Calculated properties

Calculations on the reaction O-H* + SnCl4 → O-SnCl3* + HCl on amorphous HfO2 with 6.7 OH per nm² (1.19 nm² cell) with r2SCAN+rVV10 (remark: one patch of a glass that a learned potential made; the saddle may be that of another motion) yield a H-Cl distance at the transition state (a bond that the reaction forms) of 1.29 Å, a Sn-O distance at the transition state (a bond that the reaction forms) of 1.94 Å, a O-H distance at the transition state (a bond that the reaction breaks) of 3.06 Å, a Sn-Cl distance at the transition state (a bond that the reaction breaks) of 2.94 Å, a lower bound on the transition state's imaginary frequency of 99 cm-1 and a zero-point correction to the transition-state energy (relative to the separated reactants) of -0.04 eV.